Simulation summary

With r²SCAN, we obtain for Hf3MoIr2 (#65) a frequency of the lowest Γ-point optical mode (negative values denote imaginary frequencies) of 91.60 cm⁻¹.
With optB88-vdW, we obtain for Hf3Te2Se (#155) a mean atomic volume of 22.7 Å3/atom.